With rev-vdW-DF2, we obtain for CO-precovered Ru(0001) (5.9 CO per nm²) with adsorbed HCOOH (1.02 nm² cell) (remark: this method missed its lab check on clean surfaces) a ΔE_ads (negative for stable adsorption) of -1.05 eV and a shift in adsorption energy vs. the clean surface (positive if weaker) of -0.21 eV.

With HSE06-D3//r2SCAN+rVV10, we obtain for GeH4 adsorbate on hexagonal La2O3(0001) bearing 10.0 OH per nm² from hydroxylation (coverage 0.83 per nm², intact) (remark: not checked against measurements; one of several forms of this termination; the surface is metastable, as it has a lower form) a binding energy to the surface (negative if bound) of -0.45 eV.

With ωB97M-V//r2SCAN+rVV10, we obtain for hexamethyldisiloxane adsorbed on α-cristobalite SiO2(101) with 4.9 single silanols per nm² (coverage 0.61 per nm², intact) (remark: the same calculation in r2SCAN+rVV10 missed its lab check) a binding energy to the surface (negative if bound) of -0.90 eV.

Calculations on AlMe2(OiPr) adsorbed on fluorinated monoclinic ZrO2(-111), with 18.0 F per nm² (coverage 0.75 per nm², intact) with ωB97M-V//r2SCAN+rVV10 (remark: not checked against measurements; counts from the monomer, though the vapour can be largely dimers; the surface is metastable, as it has a lower form; a bond of the surface opens) yield a binding energy to the surface (negative if bound) of -2.18 eV.

Calculations on Ta(NtBu)(NEt2)3 adsorbed on hydroxylated monoclinic HfO2(-111), with 2.3 terminal OH, 2.3 bridging OH and 2.3 H2O per nm² (coverage 0.57 per nm², intact) with ωB97M-V//r2SCAN+rVV10 (remark: not checked against measurements) yield a binding energy to the surface (negative if bound) of -1.38 eV.

Calculations on HCl at the β-Si3N4(0001) surface with Cl and NH densities of 6.0 and 6.0 per nm² (coverage 0.67 per nm², intact) with RPA@PBEsol//r2SCAN+rVV10 (remark: not checked against measurements) yield a binding energy to the surface (negative if bound) of -0.11 eV.

Calculations on HCN adsorbed on hydroxylated α-Al2O3(0001), with 15.3 bridging OH per nm² (coverage 0.73 per nm², intact) with r2SCAN+rVV10 (remark: not checked against measurements) yield a binding energy to the surface (negative if bound) of -0.42 eV.

Calculations on F adatom on Mo(110) with rev-vdW-DF2 (remark: this method missed its lab check) yield a ΔE_ads (negative for stable adsorption) of -5.18 eV and a formation energy relative to HF(g) and H2(g) of -1.29 eV.

With RPBE-D3//r2SCAN+rVV10, we obtain for OH adsorbed on chlorinated rutile TiO2(110) with 2.6 terminal and 2.6 bridging Cl per nm² (coverage 0.87 per nm², intact) (remark: not checked against measurements; depends on the slab's thickness; a bond of the surface opens) a binding energy to the surface (negative if bound) of -2.08 eV.

With RPA@PBEsol//r2SCAN+rVV10, we obtain for HCl/Si(100)-(2×1)-Br (one Br bonded to each dimer atom) (coverage 0.85 per nm², intact) (remark: not checked against measurements) a binding energy to the surface (negative if bound) of -0.13 eV.

Calculations on AlH2(hfac)(ads) on Rh(111) (hfac: hexafluoroacetylacetonate) with RPBE//rev-vdW-DF2 (remark: the same calculation in rev-vdW-DF2 missed its lab check; some starts fell apart, so it may be short-lived) yield a ΔE_ads (negative for stable adsorption) of -0.79 eV and a formation energy referenced to solid Al and gas-phase H2O, CH4, HF and H2 of 9.72 eV.

Calculations on InMe3 adsorbed on Ir(111), with a quarter layer of O in fcc hollows (2×2) (coverage 0.98 per nm², intact) with rev-vdW-DF2 (remark: not checked against measurements; at best metastable, as a reacted form is lower in r2SCAN+rVV10) yield a binding energy to the surface (negative if bound) of -0.95 eV.